{"compound": "amorphous SiO₂ with a methylated surface, used as a model of SiOCH, having 2.8 Si-CH₃ and 1.4 OH per square nanometer", "system": "reaction O-H* + Ru(tmm)(CO)3 → O-Ru(CO)3(tmm·H)* (Ru(tmm)(CO)3 = tricarbonyl(trimethylenemethane)ruthenium) at a full inhibitor layer of methanesulfonic acid (bound by MeSO3H + OH* → CH3SO3* + H2O; 0.7 per nm²), 1.45 nm² periodic slab model", "method": "r2SCAN+rVV10", "remark": "not checked against measurements; one patch of a glass that a learned potential made; the slab may have a lower form", "transition-state energy referenced to the reactants at infinite separation [eV]": 1.97, "energy barrier with respect to the adsorbed state [eV]": 2.45, "ΔE_TS, inhibited minus uninhibited surface, each at its best site [eV]": 1.52, "ΔE, separated reactants → adsorbed products [eV]": 0.94}